{"formula": "low-density amorphous structure of InGaZnO4 at 5.24 grams per cubic centimetre", "case": "Ga atom (neighbours O at 1.82, 1.83 and 1.92 Å; nearest metal Zn at 2.85 Å; 1.75 Å from the defect) with the most spin in its sphere at an O vacancy holding one H (charge 0; as H on metal; the missing O was bonded to 1 In, 1 Ga and 1 Zn; nearest metals In at 1.5 Å, Ga at 1.8 Å, Zn at 2.2 Å, Zn at 3.4 Å and Zn at 3.5 Å)", "xc": "HSE06 on r2SCAN geometries", "remark": "a learned potential made the glass; this form is never the stable one in HSE06", "net s spin on the atom (in its PAW sphere) [electrons]": 0.073, "net p spin on the atom (in its PAW sphere) [electrons]": 0.081, "net d spin on the atom (in its PAW sphere) [electrons]": 0.015}
{"formula": "a-GaZnO (Ga:Zn = 2:1)", "case": "H atom (neighbours Ga at 1.60 Å (which has 3 O); nearest O at 2.69 and 2.76 Å) at an O vacancy holding one H (charge 0; as H on metal; the missing O was bonded to 2 Ga and 1 Zn; nearest metals Ga at 1.8 Å, Ga at 2.0 Å, Zn at 2.4 Å, Ga at 3.6 Å and Ga at 3.6 Å)", "xc": "r²SCAN", "remark": "a learned potential made the glass; it may ionize in a larger cell; this form is never the stable one in HSE06", "net s spin on the atom (in its PAW sphere) [electrons]": 0.005}
{"formula": "amorphous In-Ga-Zn oxide (In:Ga:Zn = 1:2:1)", "case": "Zn atom (neighbours O at 2.05, 2.05, 2.06 and 2.37 Å; H at 1.68 Å; nearest metal Ga at 2.92 Å; 1.68 Å from the defect) at an O vacancy holding one H (charge 0; as H on metal; the missing O was bonded to 1 In, 1 Ga and 1 Zn; nearest metals Ga at 1.8 Å, Zn at 2.2 Å, In at 2.5 Å, Zn at 3.2 Å and Ga at 3.2 Å)", "xc": "r²SCAN", "remark": "a learned potential made the glass; this form is never the stable one in HSE06", "net s spin on the atom (in its PAW sphere) [electrons]": 0.010, "net p spin on the atom (in its PAW sphere) [electrons]": 0.008, "net d spin on the atom (in its PAW sphere) [electrons]": 0.002}
{"formula": "amorphous Ga-Zn oxide (Ga:Zn = 1:1)", "case": "Ga atom (neighbours O at 1.84, 1.84, 1.85 and 1.95 Å; H at 1.96 Å; nearest metal Zn at 2.84 Å; 1.96 Å from the defect) at an O vacancy with one H 2.5 Å away (charge 0; as H on metal; the missing O was bonded to 1 Ga and 2 Zn; the metals nearest to the vacant site are Ga at 1.6 Å, Zn at 1.7 Å, Zn at 2.3 Å, Ga at 3.2 Å and Ga at 3.4 Å)", "xc": "LAK on r2SCAN geometries", "remark": "a learned potential made the glass; this form is never the stable one in HSE06", "net s spin on the atom (in its PAW sphere) [electrons]": -0.001, "net p spin on the atom (in its PAW sphere) [electrons]": 0.001, "net d spin on the atom (in its PAW sphere) [electrons]": 0.003}